Crystal, Space group, System, Theory, Holes' conductivity mass on HSE06's bands [mₑ]
YAlCO, P63mc, -, "a thermal average over PBEsol's bands (fitted to HSE06's, with spin-orbit coupling)", 0.966
MgAl₂SiN₄, I4̄2m, -, a thermal average over PBEsol's bands (fitted to HSE06's), 2.335
MgSnP2, I-42d, -, "a thermal average over PBEsol's bands (fitted to HSE06's, with spin-orbit coupling)", 0.663
ZnBe₂Te₃, Cc, -, "a thermal average over PBEsol's bands (fitted to HSE06's, with spin-orbit coupling)", 0.431
Al5As3Se3, Pmm2, -, "a thermal average over PBEsol's bands (fitted to HSE06's, with spin-orbit coupling)", 1.074
Cd₃Se₂S, Cc, -, "a thermal average over PBEsol's bands (fitted to HSE06's, with spin-orbit coupling)", 0.818
AgMg2InTe4, I-42m, carriers: holes, "a thermal average over PBEsol's bands (fitted to HSE06's, with spin-orbit coupling)", 0.692
AgMg2AlTe4, I-42m, -, "a thermal average over PBEsol's bands (fitted to HSE06's, with spin-orbit coupling)", 0.776
ilmenite KSbO₃, -, -, a thermal average over PBEsol's bands (fitted to HSE06's), 7.495
AlTe, P6₃/mmc, -, "a thermal average over PBEsol's bands (fitted to HSE06's, with spin-orbit coupling)", 0.391
wurtzite AlN, P63mc, -, a thermal average over PBEsol's bands (fitted to HSE06's), 0.961
Y₂O₂Se, P3̄m1, -, "a thermal average over PBEsol's bands (fitted to HSE06's, with spin-orbit coupling)", 0.694